First-principles data

Q: What does DFT-PBE give for the (11-20) surface of rhombohedral Al4C3 (R-3m) (8.4 Å film)?
A: The γ_surf is 1.81 J m-2.

Task: estimate the DFT-PBE result for Cd2 Te3 Zn1(100) surface (I-4m2) (film 4.6 angstroms in thickness).
Answer: γ_surf 0.17 J m-2

Task: estimate the MACE-MPA-0 (machine-learned potential) result for Co2 Ni1 Si6(10-10) surface (P-3m1) (film 6.5 angstroms in thickness).
Answer: γ_surf 1.62 J m-2

Task: estimate the PBE+D3 result for the (110) surface of zinc-blende AlAs (F-43m) (18.1 Å film) (remark: doubtful: it includes the strain energy of another functional's geometry).
Answer: γ_surf 0.95 J m-2

Task: estimate the WC result for Li1 P1 Zn1(110) surface (F-43m) (film 6.1 angstroms in thickness).
Answer: γ_surf 0.80 J m-2

Task: estimate the DFT-PBEsol result for the (100) surface of CoNiGeSi (P21) (9.0 Å film).
Answer: γ_surf 1.14 J m-2

Task: estimate the DFT-PBEsol result for the (010) surface of CoNiCuAl3 (Amm2) (6.1 Å film).
Answer: γ_surf 1.69 J m-2

Q: What does BLYP give for the (001) surface of rock-salt SnSe (Fm-3m) (12.0 Å film) (remark: doubtful: it includes the strain energy of another functional's geometry)?
A: The γ_surf is -0.01 J m-2.

Q: What does MACE-MPA-0 (machine-learned potential) give for the (100) surface of Fe2CoNi (Pmma) (3.5 Å film)?
A: The γ_surf is 2.12 J m-2.

Q: What does DFT-PBEsol give for Al2 Pt1 Ta1(010) surface (Pmc21) (film 5.7 angstroms in thickness)?
A: The γ_surf is 2.44 J m-2.

Q: What does DFT-PBEsol give for B4 Cr1(110) surface (Immm) (film 7.3 angstroms in thickness) (remark: doubtful)?
A: The γ_surf is 2.68 J m-2.

Task: estimate the PET-OMAD-S (machine-learned potential) result for the (110) surface of IrPtAl2 (P4/mmm) (8.2 Å film).
Answer: γ_surf 1.85 J m-2